compound	symmetry	system	theory	result
Os1 Pt3 Si4 Y2	P-4m2, tetragonal	+2.4% (001) biaxial strain	r2SCAN	volume 17 Å³/atom
Al6 S1 Se5	P3m1, trigonal	-3% (0001) biaxial strain	r²SCAN+D3(BJ)	hole mass (harmonic mean over directions) 0.592 m_e; energy relative to the unstrained cell 18.70 meV/atom; mean in-plane stress, positive in tension -4.277 GPa